Crystal; Space group; System; Method; Remark; Result
GaPO4; #82; -; DFT-LDA; doubtful; m_h* (harmonic average over directions) 3.997 m_e
TaVN2; #187; ordered, space group P-6m2, 100% unlike pairs; optB88-vdW; -; average volume per atom 11.4 Å³/atom